Simulation summary

orthorhombic perovskite TiCaO3
functional: r2SCAN+rVV10
magnetization M: 0.00 μB/atom

Sc2BaTe4 (space group #62)
functional: r2SCAN+rVV10
magnetization M: 0.00 μB/atom

RuPaSi2 (space group #63)
functional: r2SCAN
magnetization M: 0.00 μB/atom

α-ZrH2P2O6 (space group #147)
functional: r2SCAN
magnetization M: 0.00 μB/atom

GaKBr4 (space group #19)
functional: r2SCAN+rVV10
magnetization M: 0.00 μB/atom

ScHfF7 (space group P42nm)
functional: r2SCAN
magnetization M: 0.00 μB/atom

CaAuPb (space group P-6m2)
functional: r2SCAN
magnetization M: 0.00 μB/atom

MgBr2 (space group P-3m1)
functional: r2SCAN+rVV10
magnetization M: 0.00 μB/atom

PbFCl-type BaHBr
functional: r2SCAN+rVV10
magnetization M: 0.00 μB/atom

Ru4SiP (space group #11)
functional: r2SCAN
remark: the magnetic order is undecided
magnetization M: 0.15 μB/atom

MgBaH4 (space group #63)
functional: rev-vdW-DF2
magnetization M: 0.00 μB/atom

GaRbH2 (space group #63)
functional: r2SCAN
magnetization M: 0.00 μB/atom